* TlGaAs<sub>2</sub> (No. 26), species: O2: r2SCAN+rVV10 exothermicity of the O<sub>2</sub> uptake reaction 6.00 eV per molecule, relative mass taken up as O<sub>2</sub> in the first step 5.7 %
* SrTl<sub>3</sub> (No. 221), species: O2: r2SCAN meta-GGA exothermicity of the O<sub>2</sub> uptake reaction 9.22 eV per molecule, relative mass taken up as O<sub>2</sub> in the first step 2.3 %
* WRu<sub>2</sub>B<sub>5</sub> (No. 187), species: O2: r2SCAN meta-GGA exothermicity of the O<sub>2</sub> uptake reaction 8.02 eV per molecule, relative mass taken up as O<sub>2</sub> in the first step 5.5 %